{"compound": "ordered Zr₀.₅Ti₀.₅H", "space_group": "Pm", "system": "biaxially strained by -1.5% in the (001) plane", "method": "PBE", "length of lattice vector a [angstrom]": 5.636, "lattice constant b [angstrom]": 3.077, "unit cell dimension c [angstrom]": 7.924, "crystal density [g/cm3]": 5.136, "average nearest-neighbor distance [angstrom]": 1.915, "minimum distance from Zr to its nearest neighbors [angstrom]": 2.001}
{"compound": "wolframite-type ScNbO₄", "system": "biaxially strained by -2% in the (001) plane", "method": "r2SCAN", "length of lattice vector a [angstrom]": 4.731, "lattice constant b [angstrom]": 5.581, "unit cell dimension c [angstrom]": 5.187, "crystal density [g/cm3]": 4.897, "average nearest-neighbor distance [angstrom]": 1.938, "minimum distance from O to its nearest neighbors [angstrom]": 1.873}
{"compound": "ordered Cd₀.₈Hg₀.₂Se", "space_group": "I4̄m2", "method": "r2SCAN", "length of lattice vector a [angstrom]": 4.356, "unit cell dimension c [angstrom]": 30.64, "crystal density [g/cm3]": 5.970, "average nearest-neighbor distance [angstrom]": 2.660, "minimum distance from Cd to its nearest neighbors [angstrom]": 2.656, "longest Cd bond length in the first coordination shell [angstrom]": 2.660}
{"compound": "Cd4MnS5", "space_group": "R3m", "system": "-3% biaxial strain in the (0001) plane", "method": "LDA", "length of lattice vector a [angstrom]": 3.917, "unit cell dimension c [angstrom]": 50.70, "crystal density [g/cm3]": 4.918, "average nearest-neighbor distance [angstrom]": 2.427, "minimum distance from S to its nearest neighbors [angstrom]": 2.312, "longest S bond length in the first coordination shell [angstrom]": 2.482}